crystal & symmetry & method & surface energy γ [J/m^2] \\
\hline
Rb₃AuSn₄(1 0 0) surface & Pmmn & r2SCAN & 0.3 \\